Calculated properties

Formula  Space group  Case  Theory  Result
Sr2Ir2Si  C2/c  -  DFT-r2SCAN  quadrupole coupling size (Ir) 661 MHz; highest NQR line (Ir) 350 MHz
α-quartz GeO₂  -  P on the Ge site adjacent to H at an interstitial site  DFT-HSE06  net spin moment (charge +2) 0 μB
Cr₃CuO₈  C2/m, No. 12  -  r2SCAN+U shifted to the HSE06 gap  refractive index at long wavelengths 3.10; electronic permittivity 9.73; refractive index at 589 nm 2.50; birefringence at long wavelengths 0.867; birefringence at 589 nm 0.304; onset of direct absorption at 1 per μm 0.99 eV
MoTl₂F₆  P-3m1, No. 164  -  r2SCAN + SOC  orbital moments (spins along c, Mo) -0.062 μB; orbital moments (spins along a, Mo) -0.143 μB
CdInSbSe  R3m  -  r2SCAN+rVV10  rms displacement at 298 K (Cd, c) 0.145 Å; rms displacement at 298 K (Cd, perpendicular to c) 0.151 Å; rms displacement at 298 K (In, c) 0.144 Å; rms displacement at 298 K (In, perpendicular to c) 0.140 Å; rms displacement at 298 K (Sb, c) 0.131 Å; rms displacement at 298 K (Sb, perpendicular to c) 0.134 Å
Al₇GaO₁₂  R-3, No. 148  Mn on the Ga site, growth conditions giving the lowest defect formation energy  r2SCAN with HSE06 band edges  formation energy with Fermi level in mid gap 0.49 eV
Ru₅CrZr₆  Immm, No. 71  -  DFT-r2SCAN  Curie temperature 143 K; mean field temperature 182 K; Curie Weiss temperature 182 K; magnon bandwidth 88 meV
Sn₄AuPd  P2₁/c, No. 14  197Au nuclear gamma resonance (NGR) spectrum  DFT-r2SCAN  quadrupole splitting (Au) 1.98 mm/s; field gradient Vzz (Au) 17.9 ×10²¹ V/m²; field gradient's asymmetry (Au) 0.50